{"compound": "perovskite cell of 8 CaTiO3 units with co-substitution of 2 Ca by Y and 2 Ti by Al", "system": "one special quasirandom structure, stress-free, space group P1, pseudo-cubic axes ordered a ≤ b ≤ c", "method": "LDA", "remark": "the same calculation in r2SCAN+rVV10 missed its lab check; the perovskite cell's tilts and polarity may come from its cation order; the cell is polar, so this may be a frozen ferroelectric's response", "soft-mode frequency along the a axis [cm^-1]": 125, "frequency of the soft mode polarized along b [cm^-1]": 190, "frequency of the c-polarised soft phonon [cm^-1]": 131, "Δε_soft/ε_ion along a": 0.15, "soft-mode share of the b-axis lattice permittivity": 0.10, "proportion of the ionic dielectric response along c arising from the soft phonon": 0.14}
{"compound": "clean In2O3(111) (bixbyite, space group Ia-3)", "system": "Cl atom (bonded to 3 In of the surface) of reacted MoO2Cl2 (split into ClMoO2 (on In and O) and Cl (on In)), coverage 0.56 × 10¹⁴ cm⁻²", "method": "PBEsol ΔSCF on r2SCAN+rVV10 geometries", "remark": "its lab check passed, but had no case like this; other products may be lower", "BE(Cl 2p3/2) relative to E_vac of the surface prior to adsorption (single-line experimental calibration) [eV]": 204.30}
{"compound": "S diffusion along the coincidence interface of Cu(111) with β-Si3N4(0001)", "system": "9:1 supercell match, relative rotation 0°, with the strain (-0.3% and -0.3%) applied to Si3N4", "method": "r²SCAN", "remark": "this method missed its lab check; an idealized interface", "E_seg relative to the most stable bulk Cu site (negative = bound) [eV]": -0.95}
{"compound": "the aqueous cleavage of the Si-Si bond of Si(OH)3-SiH3 (a cluster model of silicon) by water", "system": "1 further explicit water, in pure water, associative path", "method": "LC-ωPBE-D3(BJ)/SMD//B3LYP-D4", "remark": "this method missed its lab check", "activation free energy at 25 °C (largest rise from the reactants or any earlier minimum) [kJ mol⁻¹]": 129.5, "log10 of the reaction rate per bond in 1/s from the Eyring equation for pure water at 25 °C": -9.9}
{"compound": "alpha-Al2O3", "system": "O_i–O_i, charge -1, spin 1/2, about C1 symmetry, nucleus: Al with 6 O at 1.84 to 2.04 Å, 1.85 Å from the atom with the most spin", "method": "HSE06", "remark": "this charge is never the stable one; the isotropic part lacks core polarization", "²⁷Al isotropic hyperfine coupling constant [MHz]": -28.4, "b(²⁷Al) = (A∥ − A_iso)/2 [MHz]": -0.90}
{"compound": "gas-phase EI fragmentation pathway CFClBrI + e⁻ → CFClI + Br⁺ + 2e⁻", "method": "PBE0-D3(BJ)//ωB97X-D3(BJ)", "reaction threshold energy from thermochemistry at 0 K [eV]": 14.15}
{"compound": "InGaZnO4 (amorphous, low density, 5.24 g/cm³)", "system": "O atom (bonded to 1 In, 1 Ga and 1 Zn; 2.95 Å from the defect) at interstitial H (charge -1; as H on metal; nearest metals Ga at 1.5 Å, Zn at 2.7 Å, Ga at 2.8 Å, Ga at 3.0 Å and In at 3.0 Å)", "method": "LAK on r2SCAN geometries", "remark": "such values missed their lab check; a learned potential made the glass; usually not the lowest form at this charge", "¹⁷O C_Q [MHz]": 4.19}
{"compound": "OsAl", "space_group": "Pm-3m", "system": "randomly placed Os vacancies, 6.1 per 100 lattice sites, or 12% of the Os sites", "method": "GGA-PBEsol", "minimum interatomic distance r_min for Os-Os pairs [angstrom]": 2.84, "closest Os···Al contact [angstrom]": 2.50, "minimum interatomic distance r_min for Al-Al pairs [angstrom]": 2.73}
{"compound": "the reaction PF3* → PF2* + F* on Si-terminated NiSi2(111)", "method": "rev-vdW-DF2", "dTS(P-F), breaking bond [angstrom]": 1.94, "imaginary frequency of the transition state (magnitude, rigid slab) [cm^-1]": 207, "Q_ads^TS (Bader, net) [e]": -0.40, "ZPVE correction to the forward barrier height [eV]": -0.04}
{"compound": "reaction TiBr4* + Si* → TiBr3* + SiBr* on Si-terminated C49-TiSi2(021) (axes a < c < b)", "method": "harmonic transition-state theory on r2SCAN+rVV10//rev-vdW-DF2", "remark": "the same calculation in rev-vdW-DF2 missed its lab check on barriers; the surface itself rearranges; the path may rise further; only an estimate, as no saddle converged", "log10 of the reverse rate constant in s⁻¹ at 300 °C, per site at unit coverages": -1.3}
{"compound": "amorphous quaternary In-Ga-Sn-O oxide, In:Ga:Sn = 1:1:1 by atom count", "method": "r²SCAN", "remark": "a learned potential made the glass; not checked against measurements", "share of linked metal-oxygen polyhedra that share a corner [%]": 77, "share of linked metal-oxygen polyhedra that share an edge [%]": 23, "share of linked metal-oxygen polyhedra that share a face [%]": 0}
{"compound": "Mo", "space_group": "Im-3m", "system": "hop of a single Zr impurity into an adjacent Mo vacancy, d = 2.73 Å, Δ(x, y, z) = (0.5, 0.5, 0.5) in fractional coordinates", "method": "r2SCAN + a wind-force scattering model", "remark": "this method missed its lab check; its sign is often wrong in transition metals", "wind effective valence times resistivity, K, with the current parallel to the atomic jump (negative sign for a wind force along the electron flow) [μΩ·cm]": 72}
{"compound": "diamond cubic Si", "system": "H_i–Pt_Si, charge +1, Cs symmetry, local vibrational mode: the highest of 2, mainly a stretch of Pt-H", "method": "r²SCAN", "remark": "the structure may be metastable in r2SCAN; may depend on the cell's size and k-points; the neighbours' giving way would lower it by roughly 2%", "single-mode anharmonic fundamental ν01 [cm^-1]": 1704, "anharmonic v = 0 → 2 transition wavenumber [cm^-1]": 3341, "anharmonic fundamental ν01 after H → D isotopic substitution [cm^-1]": 1222, "hydrogen-to-deuterium ratio of anharmonic vibrational wavenumbers": 1.394, "relative anharmonic shift from the harmonic wavenumber [%]": -3.7}
{"compound": "substitutional Hf on the S site in freestanding 2H-WS2 monolayer", "method": "r2SCAN+rVV10 + spin-orbit coupling", "remark": "such values missed their lab check", "(+1/0) thermodynamic transition level above the valence band edge [eV]": -0.02, "(+1/0) thermodynamic transition level below the conduction band edge [eV]": 1.73, "absolute (+1/0) transition level (vacuum level = 0) [eV]": -5.74, "(0/-1) thermodynamic transition level above the valence band edge [eV]": 2.16, "(0/-1) thermodynamic transition level below the conduction band edge [eV]": -0.45, "absolute (0/-1) transition level (vacuum level = 0) [eV]": -3.56}
{"compound": "ZrCo2Si2", "space_group": "I4/mmm", "system": "crystal structure from r2SCAN", "method": "HSE06 + Boltzmann transport with a constant mean free path", "remark": "the same calculation in r2SCAN missed its lab check", "apparent carrier concentration from the magnitude of the mean Hall coefficient at 295 K [×10²² cm⁻³]": 27.1, "Hall mobility per nm of mean free path at 295 K [cm²/Vs]": 0.167}
{"compound": "diamond (C)", "system": "V_C–B_C, charge 0, spin 1/2, about Cs symmetry, nucleus: C with 3 C at 1.49 to 1.51 Å, with the most spin, mean of 2 alike", "method": "r2SCAN on HSE06 geometries", "remark": "may be spin-contaminated", "local spin population from Voronoi analysis [electrons]": 0.509}